Task: estimate the transition-state theory on r2SCAN+rVV10 (no better than guessing on published processes) result for the initial uptake of (ethylcyclopentadienyl)(pyrrolyl)ruthenium after the inhibitor (dimethylamino)trimethylsilane (100 Pa; a full layer wherever it stays) on Cu(111) (bare) versus SiOCH, represented by methylated amorphous SiO₂ with 2.8 Si–CH₃ and 1.4 OH per nm² (p_precursor = 10 Pa) (remark: this method missed its lab check on sticking probabilities; first steps on ideal surfaces, not a film's selectivity; one patch of a glass that a learned potential made; the limits are for a further step that takes 1 s or no time; the slab may have a lower form; this approach missed its lab check on selectivity; uptake on Cu(111) may be too high; uptake on SiOCH is rough).
Answer: lower bound on the orders of magnitude by which uptake is faster on Cu(111) than on SiOCH at 250 °C 12.3 and upper bound on log10 of the uptake-rate ratio, Cu(111) to SiOCH, at 250 °C 15.2